Ti2VPd in Ama2, no. 40 by DFT-r2SCAN => magnetization M 0.00 Bohr magnetons per atom
V5Mo4Co in P4/mmm, no. 123 by DFT-r2SCAN => mean atoms-in-molecules (AIM) basin volume for V 10.6 Å³, mean atoms-in-molecules (AIM) basin volume for Mo 17.6 Å³, mean atoms-in-molecules (AIM) basin volume for Co 15.0 Å³
CuInSnSe4 in Imma, no. 74 by r2SCAN+rVV10 => effective mass of electrons 0.12 m_e
Sr3TaN3 in P63/m, no. 176 by DFT-r2SCAN => electric field gradient Vzz at Sr 10.0 ×10²¹ V/m², EFG asymmetry parameter η at the Sr site 0.18, Sr quadrupolar coupling constant CQ (absolute value) 73.9 MHz, highest-frequency Sr NQR line 12.3 MHz, electric field gradient Vzz at Ta 77.2 ×10²¹ V/m², EFG asymmetry parameter η at the Ta site 0.00
ordered K1.5Li0.5CdH4 in P-3m1, no. 164 by r2SCAN+SOC => spin splitting of the valence band 0.00 meV, linear spin-splitting coefficient for holes 0.00 eV Å, conduction-band spin splitting Δc 0.00 meV, conduction band spin splitting parameter αc 0.00 eV Å
SrCa2Zn6 in P6/mmm by DFT-r2SCAN => Ca quadrupolar coupling constant CQ (absolute value) 0.775 MHz, highest-frequency Ca NQR line 0.166 MHz, electric field gradient Vzz at Zn 7.35 ×10²¹ V/m², EFG asymmetry parameter η at the Zn site 0.05, Zn quadrupolar coupling constant CQ (absolute value) 21.7 MHz, highest-frequency Zn NQR line 6.50 MHz
TlCuZrTe2Se in Cmcm, no. 63 by r2SCAN+rVV10 => electric field gradient Vzz at Se 4.73 ×10²¹ V/m², EFG asymmetry parameter η at the Se site 0.56
Ni2CuAuZn4 in R-3m, no. 166 by DFT-r2SCAN => CIELAB lightness L* 73, redness (a*) 10, color parameter b* -5, CIELAB chroma C* 11